DFT results

DFT (r2SCAN) run on aluminum nitride (AlN) in F-43m, (110) slab, 6.2 Å thick film finished: electron affinity = 2.90 eV [expt.: AlN (phase not stated): electron affinity = 1.9 eV (clean surface, approximate)]
DFT-PBE run on platinum disulfide (PtS2) in P-3m1, 2D sheet, 3L finished: electron affinity = 4.78 eV
DFT-PBEsol run on double perovskite LiSr2ReO6 in I4/m, (100) slab, 8.3 Å thick film finished: electron affinity = 4.91 eV
DFT (r2SCAN) run on Al2CS in R3m, (11-20) slab, 3.5 Å thick film finished: electron affinity = 2.80 eV
PBE+D3(BJ) run on indium monosulfide (InS) in P63/mmc, 2D sheet, 4L finished: electron affinity = 4.85 eV
DFT-PBE run on Sb2SeTe2 in Pm, (010) surface, 14.7 Å film finished: electron affinity = 4.52 eV
DFT-PBEsol run on SnSi2Ge3 in I-4m2, (100) slab, 4.1 Å slab, dangling bonds saturated with H finished: electron affinity = 3.29 eV
PBE+D3 run on cubic aluminum arsenide, (110) slab, 14.1 Å thick film finished: electron affinity = 4.51 eV [expt.: AlAs (zincblende, F-43m): electron affinity = 3.5 eV (298 K)]
DFT-PBEsol run on BiSbSe2Te, 2D sheet finished: electron affinity = 4.76 eV
r2SCAN+D3(BJ) run on orthorhombic calcium chloride in Pnnm, (010) slab, 6.5 Å thick film finished: electron affinity = 2.07 eV
DFT (LDA) run on ordered Sb2Se1.5Te1.5 in Pm, 2D sheet, 1 layer thick (remark: doubtful) finished: electron affinity = 4.16 eV
AM05 run on tantalum pentoxide (Ta2O5) in Cmmm, (010) slab, 19.4 Å thick film finished: electron affinity = 4.59 eV [expt.: Ta2O5 (phase not stated): electron affinity = 3.3 eV]
PBE+D3(BJ) run on BiSbTe3 in R3m, 2D sheet, 2L (remark: doubtful) finished: electron affinity = 4.31 eV
DFT (LDA) run on tetradymite Bi2Te2S, 2D sheet, 2L finished: electron affinity = 4.76 eV
hybrid DFT (HSE06) run on LaSi2TaO8 in I-4m2, (100) slab, 6.9 Å thick film finished: electron affinity = 3.60 eV
DFT (r2SCAN) run on WSTe, 2D sheet (remark: doubtful) finished: electron affinity = 4.60 eV